At the MGGAC level, Br5Ca4P (C2/m) (remark: doubtful) shows a harmonic average of the effective mass of holes over crystal directions of 1.032 m0.
According to OFR2, MnO6Pd2 (P-31m) has a harmonic average of the effective mass of holes over crystal directions of 3.098 m0 and a maximum site-projected spin moment of 2.725 μB.
At the vdW-DF level, LuScV2O8 (I-4) (remark: doubtful) shows a harmonic average of the effective mass of holes over crystal directions of 2.010 m0.
According to HLE17, Al2NP (Pmc21) has a harmonic average of the effective mass of holes over crystal directions of 0.552 m0.
At the DFT (LDA) level, Bi2S2Se (Immm) (remark: doubtful) shows a harmonic average of the effective mass of holes over crystal directions of 0.301 m0.
At the MGGAC level, a sheet of PoHgSe2 (C2/m) (1 layer) shows a harmonic average of the effective mass of holes over crystal directions of 2.608 m0.
According to DFT-HSE06, AsBa8H4Sb3 (I4mm) has a harmonic average of the effective mass of holes over crystal directions of 0.391 m0 and an enthalpy of mixing ΔH_mix from the P4/nmm end members Ba2SbH and Ba2AsH of 5.154 meV/atom.
At the DFT-PBEsol level, As5Ga5InP (P1) shows a harmonic average of the effective mass of holes over crystal directions of 0.072 m0 and an enthalpy of mixing ΔH_mix from the Cm end members Ga6PAs5 and In6PAs5 of 12.84 meV/atom.
At the rVV10 level, a sheet of Ga3SeS2 (Cm) (1 layer) (remark: doubtful) shows a harmonic average of the effective mass of holes over crystal directions of 3.401 m0.
According to r2SCAN+D3(BJ), F14In6SeTe (Cm) (remark: doubtful) has a harmonic average of the effective mass of holes over crystal directions of 3.077 m0.
According to DFT-r2SCAN, AlCo2SbTa2 (I-42d) has a harmonic average of the effective mass of holes over crystal directions of 0.668 m0.
According to DFT-r2SCAN, GaVO4 (P2/c) (remark: doubtful) has a harmonic average of the effective mass of holes over crystal directions of 1.112 m0.
At the GAM level, Pb6Se5Te (C2/m) (remark: doubtful) shows a harmonic average of the effective mass of holes over crystal directions of 0.139 m0.
At the DFT-PBEsol level, ordered Cd0.2Zn0.8S (Imm2) shows a harmonic average of the effective mass of holes over crystal directions of 0.396 m0, a Hill-averaged shear modulus GH of 30.18 GPa, a Young's modulus (Voigt–Reuss–Hill average) of 79.77 GPa, a Poisson's ratio (Voigt–Reuss–Hill average) of 0.322 and a longitudinal sound velocity vl (polycrystalline) of 5.113 km/s.
According to DFT (LDA), BaBiHMg (P3m1) has a harmonic average of the effective mass of holes over crystal directions of 0.407 m0.
According to DFT-PBEsol, Ba2S3Sr (Immm) has a harmonic average of the effective mass of holes over crystal directions of 0.543 m0, a Hill-averaged shear modulus GH of 28.02 GPa, a Young's modulus (Voigt–Reuss–Hill average) of 70.41 GPa, a Poisson's ratio (Voigt–Reuss–Hill average) of 0.256 and a longitudinal sound velocity vl (polycrystalline) of 4.500 km/s.
According to DFT-PBEsol, As4CdSi2Zn (I-4) has a harmonic average of the effective mass of holes over crystal directions of 0.151 m0, a Hill-averaged shear modulus GH of 37.40 GPa, a Young's modulus (Voigt–Reuss–Hill average) of 95.38 GPa, a C11 of 106.8 GPa, a C12 of 51.69 GPa and a C13 of 55.04 GPa.
According to rMGGAC, Ag2LiPSe4 (I-42m) has a harmonic average of the effective mass of holes over crystal directions of 0.914 m0 and a median optical transition energy E_med of 5.768 eV.
According to DFT-PBEsol, CdMgO5Zn3 (P1) has a harmonic average of the effective mass of holes over crystal directions of 0.538 m0, a median optical transition energy E_med of 5.844 eV and an enthalpy of mixing ΔH_mix from the I-4 end members CdZn4O5 and CdMg4O5 of -3.942 meV/atom.
At the PBEsol+D3 level, BaInGaO4 (Imma) (remark: doubtful) shows a harmonic average of the effective mass of holes over crystal directions of 2.422 m0.
According to DFT-r2SCAN, B4CO4 (I-4) has a harmonic average of the effective mass of holes over crystal directions of 1.694 m0.
At the DFT-PBEsol level, La4Y3ScO12 (P-1) (remark: doubtful) shows a harmonic average of the effective mass of holes over crystal directions of 1.612 m0.
At the OFR2 level, InS2Sb3Te4 (P1) (remark: doubtful) shows a harmonic average of the effective mass of holes over crystal directions of 0.296 m0.
According to AM05, Mg2HfGeO6 (R3) (remark: doubtful) has a harmonic average of the effective mass of holes over crystal directions of 1.652 m0.